| Formula | Space group | System | Functional | Result | experiment |
|---|---|---|---|---|---|
| Mo2FeO4 | I41/amd | - | r2SCAN+U | density 6.07 g/cm³; energy above competing phases -12 meV/atom | - |
| GaSc2Cu3O6 | P63/mcm | - | DFT (r2SCAN) | density 5.10 g/cm³; cohesive energy 5.51 eV/atom | - |
| L12 ZnPt3 | - | - | DFT (r2SCAN) | density 18.29 g/cm³; cohesive energy 4.99 eV/atom; states at Fermi level 0.908 per eV per atom | - |
| IrScLaBaSiO3 | P4/nmm | - | DFT (r2SCAN) | density 7.36 g/cm³; energy above competing phases -3 meV/atom; cohesive energy 6.51 eV/atom; states at Fermi level 0.21 per eV per atom | - |
| Ga2Mg2Se5 | P-3m1 | - | r2SCAN+rVV10 | density 4.64 g/cm³; energy above competing phases 8 meV/atom; cohesive energy 3.62 eV/atom | - |
| ZnPt2MgBa2 | P-4m2 | - | DFT (r2SCAN) | density 8.03 g/cm³; energy above competing phases 23 meV/atom; cohesive energy 3.83 eV/atom; states at Fermi level 0.24 per eV per atom | - |
| TiBeN2 | Pna21 | - | DFT (r2SCAN) | density 3.66 g/cm³; energy above competing phases 94 meV/atom; cohesive energy 5.92 eV/atom | - |
| PdCa2C6 | P-3m1 | - | DFT (r2SCAN) | density 3.42 g/cm³; energy above competing phases 40 meV/atom; cohesive energy 6.19 eV/atom; states at Fermi level 0.30 per eV per atom | - |
| ZrMgAs2 | I41/amd | - | DFT (r2SCAN) | density 5.29 g/cm³; energy above competing phases 51 meV/atom; cohesive energy 4.25 eV/atom; states at Fermi level 0.09 per eV per atom | - |
| Sr3Ge2O7 | I4/mmm | - | DFT (r2SCAN) | density 5.93 g/cm³; energy above competing phases 76 meV/atom; cohesive energy 5.33 eV/atom | - |
| KNbS2 | P63/mmc | - | DFT (r2SCAN) | density 4.06 g/cm³; energy above competing phases -9 meV/atom; cohesive energy 4.70 eV/atom | - |
| CdLi2GeO4 | Pc | - | DFT (r2SCAN) | density 4.61 g/cm³; energy above competing phases 15 meV/atom; cohesive energy 4.33 eV/atom | - |
| Zr6In2P3S6 | P63/m | - | DFT (r2SCAN) | density 4.68 g/cm³; energy above competing phases 18 meV/atom; cohesive energy 5.41 eV/atom; states at Fermi level 0.29 per eV per atom | - |
| FeAsO4 | P3121 | - | r2SCAN+rVV10 | density 3.82 g/cm³; energy above competing phases 57 meV/atom; cohesive energy 4.69 eV/atom | FeAsO4 (monoclinic, P21/c): density = 4.32 g/cm³ (single crystal, specific gravity) |
| Ce2Si2S7 | P-1 | - | DFT (r2SCAN) | density 3.73 g/cm³; energy above competing phases 40 meV/atom; cohesive energy 4.97 eV/atom | - |
| Na5Sc2Sb3Se10 | R-3m | no spin | r2SCAN+rVV10 | density 4.67 g/cm³; cohesive energy 3.64 eV/atom | - |